DFT results

crystal & space group & system & functional & remark & result \\
\hline
Mo2WNbSe8 & #8 & neutral point defect W_Mo (site 2 of 2), 24-atom supercell & GFN1-xTB (tight binding) & - & density of states N(E) averaged over approximately EF ± 0.4 eV 0.468 states/eV per atom \\
Y4Ag & I4/m & neutral Y interstitial, 25-atom cell & MS0 & - & density of states N(E) averaged over approximately EF ± 0.4 eV 1.245 states/eV per atom \\
BiAsSe & #62 & point defect Te_As, 1 out of 8 & optB86b-vdW & - & density of states N(E) averaged over approximately EF ± 0.4 eV 0.204 states/eV per atom \\
Sn3Ag5Pd4 & #156 & point defect Bi_Sn (next to 6 Ag and 6 Sn), 1 out of 12 & r²SCAN+rVV10 & - & density of states N(E) averaged over approximately EF ± 0.4 eV 0.329 states/eV per atom \\
BaSr2Cu3As3 & R32 & - & MS2 & - & density of states N(E) averaged over approximately EF ± 0.4 eV 0.235 states/eV per atom \\
Bi2YLa & #166 & point defect P_Bi, 1 out of 14 & LDA & - & density of states N(E) averaged over approximately EF ± 0.4 eV 0.191 states/eV per atom \\
Ag2MgBa3 & #123 & neutral point defect V_Ag, 24-atom supercell & r²SCAN+SOC & - & density of states N(E) averaged over approximately EF ± 0.4 eV 0.888 states/eV per atom \\
Cu2LaSrAs2 & #164 & - & SG4 & - & density of states N(E) averaged over approximately EF ± 0.4 eV 0.365 states/eV per atom \\
Ti2InS & R3m & - & MS0 & - & density of states N(E) averaged over approximately EF ± 0.4 eV 0.707 states/eV per atom \\
Sb3Se4 & #166 & neutral point defect V_Se (3-fold site), 49-atom supercell & r²SCAN+D3(BJ) & - & density of states N(E) averaged over approximately EF ± 0.4 eV 0.339 states/eV per atom \\
CoTa4P & #124 & point defect C_P, 1 out of 4 & HSE06 & - & density of states N(E) averaged over approximately EF ± 0.4 eV 0.496 states/eV per atom \\
BiPd14Pt & #38 & - & PBEsol & - & density of states N(E) averaged over approximately EF ± 0.4 eV 1.492 states/eV per atom \\
GaAgLa4 & #124 & neutral point defect V_La, 24-atom supercell & OFR2 & - & density of states N(E) averaged over approximately EF ± 0.4 eV 1.252 states/eV per atom \\
GaAuCa2 & #123 & neutral point defect Au_Ca, 32-atom supercell & HSE06 & - & density of states N(E) averaged over approximately EF ± 0.4 eV 0.428 states/eV per atom \\
La2PdNi3Ga4 & P-4m2 & - & PBEsol & - & density of states N(E) averaged over approximately EF ± 0.4 eV 0.753 states/eV per atom \\
Al4Au3La2Si2 & #65 & - & PBEsol & - & density of states N(E) averaged over approximately EF ± 0.4 eV 0.375 states/eV per atom \\
WZrGe & #62 & neutral point defect V_Ge, 24-atom supercell & r²SCAN & - & density of states N(E) averaged over approximately EF ± 0.4 eV 0.432 states/eV per atom \\
Cr2Y2CSi2 & #12 & - & HSEsol & - & density of states N(E) averaged over approximately EF ± 0.4 eV 0.267 states/eV per atom \\
AlB2-type TiB2 & #191 & point defect Rh_Ti, 1 out of 8 & PBEsol & - & density of states N(E) averaged over approximately EF ± 0.4 eV 0.231 states/eV per atom \\
Al3Cu2Ba & #191 & neutral point defect V_Cu, 36-atom supercell & r²SCAN & - & density of states N(E) averaged over approximately EF ± 0.4 eV 0.372 states/eV per atom \\
ZrNi4Ga & F-43m & - & HSE06 & - & density of states N(E) averaged over approximately EF ± 0.4 eV 0.578 states/eV per atom \\
rocksalt NbC & #225 & point defect Si_Nb, 1 out of 16 & vdW-DF3-opt2 & - & density of states N(E) averaged over approximately EF ± 0.4 eV 0.392 states/eV per atom \\
rock-salt InSe & Fm-3m & Sc substituting for In, 1 in 16 & r²SCAN & - & density of states N(E) averaged over approximately EF ± 0.4 eV 0.404 states/eV per atom \\
Co7Ga & Fm-3m & Sn substituting for Ga, 1 in 4 & r²SCAN & - & density of states N(E) averaged over approximately EF ± 0.4 eV 0.757 states/eV per atom; spin polarisation of the electronic states near the Fermi level -61.39 %; M_tot per cell 47.45 Bohr magnetons; largest atomic spin magnetic moment 1.916 Bohr magnetons \\
HgSn2PbTe4 & #10 & neutral point defect Te_Sn (site 1 of 2), 32-atom supercell & r²SCAN & - & density of states N(E) averaged over approximately EF ± 0.4 eV 0.318 states/eV per atom \\
ordered Zr0.5Ti0.5B2 & #191 & - & PBEsol & - & density of states N(E) averaged over approximately EF ± 0.4 eV 0.126 states/eV per atom \\
SnNbK2O6 & #225 & point defect Bi_Nb, 1 out of 4 & optB86b-vdW & - & density of states N(E) averaged over approximately EF ± 0.4 eV 0.515 states/eV per atom \\
Ru2CoCu4Al & R3m & Mn substituting for Ru (next to 3 Al, 1 Co, 7 Cu and 3 Ru), 1 in 8 & r²SCAN+rVV10 & - & density of states N(E) averaged over approximately EF ± 0.4 eV 0.495 states/eV per atom; spin polarisation of the electronic states near the Fermi level -7.55 %; M_tot per cell 16.08 Bohr magnetons; largest atomic spin magnetic moment 3.651 Bohr magnetons \\
Al6Co5Ir & #12 & - & PBEsol & - & density of states N(E) averaged over approximately EF ± 0.4 eV 0.458 states/eV per atom \\
Mn3Cr2V & #123 & - & r²SCAN & doubtful: the cells may be in different spin or electronic states, so their differences needn't come from the stated change & density of states N(E) averaged over approximately EF ± 0.4 eV 1.188 states/eV per atom \\
GaAg2Ba4 & #166 & neutral point defect V_Ba (13-fold site), 28-atom supercell & r²SCAN+SOC & - & density of states N(E) averaged over approximately EF ± 0.4 eV 0.809 states/eV per atom \\
NiRh4Ca2B4 & #69 & point defect Co_Rh (site 1 of 2), 1 out of 12 & r²SCAN+rVV10 & doubtful: the average over energy may be far from the value at the Fermi level itself, and can even change the other way & density of states N(E) averaged over approximately EF ± 0.4 eV 0.189 states/eV per atom \\